PBEsol predicts that the TlAgSe(010) surface [#62] (11.5 Å thick) has an electron affinity of 3.86 eV. SCAN gives a two-dimensional (2D) nanosheet of Al₈Te₂Se₃S₃ [#8] (1 monolayer) (remark: doubtful) an ionization potential of 5.43 eV. SevenNet-0 (machine-learned potential) gives the (001) surface of HfTiO4 [P2/c] (7.7 Å film) a surface energy of 1.06 J/m2. PBE predicts that an indium substitutional on silicon (site 4 of 4) in Pt₃IrSi₄ [#6] (1/16 substitution) has a density of states within about 0.4 eV of the Fermi level of 0.234 states/eV per atom.